Calculations on an O atom (bonded to 3 In; 3.80 Å from the defect) at an O vacancy (charge +2; the missing O was bonded to 3 In; nearest metals In at 2.3 Å, In at 2.4 Å, In at 3.3 Å, In at 3.4 Å and In at 4.0 Å) in amorphous In2O3 with HSE06 on r²SCAN geometries (remark: such values missed their lab check; a learned potential made the glass; includes a lasting rearrangement of the glass) yield a ¹⁷O QCC (C_Q) of 4.04 MHz.
Calculations on an O atom (bonded to 1 In and 3 Ga; 3.38 Å from the defect) at an O vacancy with one H 2.3 Å away (charge -1; as H on metal; the missing O was bonded to 1 In, 2 Ga and 1 Zn; the metals nearest to the vacant site are Ga at 1.6 Å, In at 1.7 Å, Ga at 2.5 Å, Zn at 2.6 Å and In at 3.7 Å) in a-In–Ga–Zn–O with cation ratio In:Ga:Zn = 1:2:1 with HSE06 on r²SCAN geometries (remark: such values missed their lab check; a learned potential made the glass; metals trap two of the electrons, and in HSE06 such forms are almost never as stable as charge +1) yield a ¹⁷O QCC (C_Q) of 4.06 MHz.
With HSE06 on r²SCAN geometries, we obtain for an O atom (bonded to 1 Ga and 3 Zn; 3.50 Å from the defect) at an O vacancy holding one H (charge +1; as H on metal; the missing O was bonded to 2 Ga and 1 Zn; nearest metals Ga at 1.7 Å, Zn at 2.1 Å, Ga at 2.4 Å, Zn at 3.5 Å and Zn at 3.6 Å) in a-In–Ga–Zn–O with cation ratio In:Ga:Zn = 1:1:2 (remark: such values missed their lab check; a learned potential made the glass) a ¹⁷O QCC (C_Q) of -3.59 MHz.
Calculations on an O atom (bonded to 3 Ga; 3.79 Å from the defect) at an O vacancy holding one H (charge +1; as H on metal; the missing O was bonded to 3 Ga; nearest metals Ga at 1.6 Å, Ga at 2.8 Å, Ga at 2.9 Å, In at 3.1 Å and Ga at 3.5 Å) in amorphous indium gallium oxide with an atomic In:Ga ratio of 1:2 with r2SCAN meta-GGA (remark: such values missed their lab check; a learned potential made the glass) yield a ¹⁷O QCC (C_Q) of 6.00 MHz and a ηQ of 0.45.
Calculations on an O atom (bonded to 2 Ga and 1 Zn at 1.80 to 1.96 Å) in amorphous gallium zinc oxide with an atomic Ga:Zn ratio of 1:2 (defect-free, quenched sample 7) with r2SCAN meta-GGA (remark: such values missed their lab check; a learned potential made the glass) yield a ¹⁷O QCC (C_Q) of 5.36 MHz and a ηQ of 0.64.
With LAK on r²SCAN geometries, we obtain for an O atom (bonded to 1 Ga and 3 Zn; to 4 Zn without the defect; 3.56 Å from the defect) at an O vacancy (charge +2; the missing O was bonded to 1 Ga and 2 Zn; nearest metals Zn at 1.9 Å, Ga at 2.4 Å, Zn at 2.4 Å, Ga at 2.7 Å and Zn at 2.8 Å) in amorphous gallium zinc oxide with an atomic Ga:Zn ratio of 1:1 (remark: such values missed their lab check; a learned potential made the glass) a ¹⁷O QCC (C_Q) of 3.26 MHz.
Calculations on an O atom (bonded to 3 Ga at 1.81 to 1.94 Å) (the lower in coupling of 2 such) in amorphous indium gallium oxide with an atomic In:Ga ratio of 1:5 (defect-free, quenched sample 3) with r2SCAN meta-GGA (remark: such values missed their lab check; a learned potential made the glass) yield a ¹⁷O QCC (C_Q) of 4.20 MHz and a ηQ of 0.78.
With r2SCAN meta-GGA, we obtain for an O atom (bonded to 3 In and 1 Zn at 2.03 to 2.32 Å) in amorphous indium zinc oxide with an atomic In:Zn ratio of 5:1 (defect-free, quenched sample 4) (remark: such values missed their lab check; a learned potential made the glass) a ¹⁷O QCC (C_Q) of 4.52 MHz and a ηQ of 0.55.